Calculated properties

Formula, Symmetry, System, Theory, Remark, Formation energy with Fermi level in mid gap [eV]
Rb2Te3, Pnma, "As on Te's site, site 4c at 0.38 0.25 0.17, in the growth that favours it most", r2SCAN+rVV10 with HSE06 band edges, -, 0.52
Bi3O2S3, I4/mmm, "N-on-O substitution (N_O), at the allowed chemical potentials that minimize its formation energy", r2SCAN+rVV10 with HSE06 band edges, further charges may be stable, 2.76
rhombohedral SbI3, -, "interstitial Li (Li_i), assuming phase equilibrium with the bulk decomposition products", r2SCAN+rVV10 with HSE06 band edges, further charges may be stable, 0.22
Cu2HgSnSe3S, Cm, "F-on-S substitution (F_S), at the allowed chemical potentials that minimize its formation energy", r2SCAN with HSE06 band edges, further charges may be stable, 0.87